HSE06 gives O substituting for S in galena (lead(II) sulfide) (space group Fm$\bar{3}$m, cubic) (remark: this method missed its lab check) an only stable charge state of 0.00 e.
r²SCAN+rVV10 predicts that the etch step (*Si)GeF3 + *Ge-F → *Si + *Ge + GeF4(g) (GeF4 leaving, with a neighbour's F; once the site has reacted with 2 F2) on Si0.5Ge0.5(100)-(2×1), with one F on each dimer atom (at the Ge that starts bonded to F at 1.70, F at 1.76, F at 1.76, F at 2.27 and Si at 2.37 Å, whose 2.37 Å bond breaks, 1.22 nm² cell) (remark: one random arrangement of the alloy; the saddle covers only a later part of the step) has a Ge-F distance at the transition state (a bond that the reaction forms) of 1.71 Å, a scissile Ge–F bond length in the transition structure of 4.58 angstrom and a scissile Ge–Si bond length in the transition structure of 2.99 angstrom.
PBEsol predicts that the band of the rock of CH3 bonded to C (mixed with the C-C stretch of CH3 bonded to C; the 2nd highest in wavenumber of 3 such; 3 modes per cell) at the reacting site after the step N-H* + Hf(NEtMe)4 → N-Hf(NEtMe)3* + HNEtMe on (101) facet of SiO$_{2}$ (α-cristobalite) terminated by NH$_{2}$ at an areal density of 4.9 nm⁻² (cell covering 1.6 square nanometres) (remark: not checked against measurements; one of several forms of this termination; the product may have lower forms) has an out-of-plane IR intensity per cell of 1.2 km/mol.
PBEsol ΔSCF on r²SCAN+rVV10 geometries predicts that a C atom (in C2H6Al; bonded to 3 H and Al) of the adsorbed product of the step AlHMe2 → AlMe2* + H* on clean Mo(110) surface (adsorbate coverage of 0.89 per nm²) (remark: its lab check passed, but had no case like this; the product may have lower forms) has a C 1s binding energy (referenced to the Fermi level, calibrated to one measured line) of 283.40 eV.
binary-encounter-Bethe (BEB) theory on G0W0 levels//ωB97X-D3(BJ) predicts that gaseous SnF4(NH3) (name: amminetetrafluorotin) (remark: not checked against measurements) has a total cross section for ionization by electron impact at 15 eV of 0.124 Å², a total cross section for ionization by electron impact at 20 eV of 1.82 Å², a total cross section for ionization by electron impact at 30 eV of 5.18 Å², a total cross section for ionization by electron impact at 50 eV of 8.72 Å², a total cross section for ionization by electron impact at 70 eV of 10.1 Å² and a total cross section for ionization by electron impact at 100 eV of 10.6 Å².
transition-state theory on r²SCAN+rVV10 predicts that a single Pd adatom on clean NiSi(010) (Pnma setting with b as the shortest axis) (remark: this method missed its lab check on barriers; a lower route may have been missed; the thin slab distorts; the surface is metastable, as it has a lower form) has a rate constant k$_{hop}$(25 °C) per path, second easiest direction of 1.4e-18 s⁻¹, a rate constant k$_{hop}$(100 °C) per path, second easiest direction of 1.9e-12 s⁻¹, a rate constant k$_{hop}$(250 °C) per path, second easiest direction of 1.9e-05 s⁻¹ and a rate constant k$_{hop}$(400 °C) per path, second easiest direction of 0.14 s⁻¹.
RPBE//r²SCAN+rVV10 gives the removal of one surface atom as RhF(g) on F/Rh(111) with 16.1 F atoms nm⁻² adsorbed on the originally clean surface (simulation cell with a 0.75 nm² cross-section parallel to the surface) (remark: not checked against measurements; a rebuilt layer, which a real surface needn't reach; an upper bound; r2SCAN+rVV10's magnetism here may be an artefact) an energy cost of removal at the easiest site found, with any ligands abstracted from the surface of 3.72 eV.
harmonic transition-state theory on RPBE//rev-vdW-DF2 predicts that the SiH$_{2}$I* → SiH$_{2}$* + I* elementary reaction on Si-terminated ZrSi$_{2}$ ((021) facet, axes c < a < b) has a log10 of the reverse rate constant in s⁻¹ at 300 °C, per site at unit coverages of 4.3.
r2SCAN predicts that V_O–H complex near the a-HfO$_{2}$/a-In$_{3}$GaZn$_{2}$O$_{8}$ interface (at a depth of 0.1 Å in amorphous HfO$_{2}$ from interface 1) (remark: one site in one model; the defect moves or rebonds away from this site; a lower structure may be missing; the passivant doesn't stay bonded at the defect; includes a wider rearrangement of the stack; not checked against measurements) has an E$_{B}$, positive when bound, relative to interstitial H 5.6 Å deep in amorphous HfO$_{2}$, E$_{F}$ = E$_{VBM}$ of amorphous In$_{3}$GaZn$_{2}$O$_{8}$ of 0.57 eV and a binding energy of H relative to interstitial H at 5.6 Å into the amorphous HfO$_{2}$, positive for bound, E$_{F}$ at the a-In$_{3}$GaZn$_{2}$O$_{8}$ CBM of 0.57 eV.
HSE06 on r²SCAN geometries predicts that an O atom (bonded to 3 In; 3.14 Å from the defect) at interstitial H (charge -1; as a hydroxyl; nearest metals Zn at 2.3 Å, In at 2.6 Å, In at 2.6 Å, Zn at 2.9 Å and In at 3.0 Å) in amorphous In-Ga-Zn oxide (In:Ga:Zn = 4:1:1) (remark: such values missed their lab check; a learned potential made the glass; it may ionize in a larger cell; metals trap two of the electrons, and in HSE06 such forms are almost never as stable as charge +1) has a C_Q(¹⁷O) of 4.68 MHz.
DD-r²SCAN gives Ti substituting for Si next to the H interstitial in 4H-silicon carbide (space group P6$_{3}$mc, hexagonal) (at a cubic (k) Si lattice site, total spin moment 0 μB in the +1 charge state and 1 μB in the 0 charge state) (remark: one charge is never the lowest (negative U); one vibration describes it poorly; such values missed their lab check) a HR factor, q = +1, starting at the q = 0 geometry of 15, a 1D effective phonon energy ħΩ, charge +1, +1/0 CCD of 40 meV, a HR factor, q = 0, starting at the q = +1 geometry of 16, a 1D effective phonon energy ħΩ, charge 0, +1/0 CCD of 34 meV, a luminescence band width at 0 K for capture of an electron by the defect with charge +1 of 0.31 eV and a 0 K emission peak width (FWHM) for capture of a VBM hole by the 0 charge state of 0.30 eV.
rev-vdW-DF2 gives the band of the antisymmetric C-H stretch of CH3 bonded to N (the higher in wavenumber of 2 such; 3 modes per cell) at the reacting site after the step O-H* + Hf(NMe2)4 → O-Hf(NMe2)3* + HNMe2 on β-Si3N4(0001) with 6.0 OH and 6.0 NH per nm² (1.5 nm² cell) (remark: not checked against measurements; the product may have lower forms) an out-of-plane IR intensity per cell of 1.4 km/mol.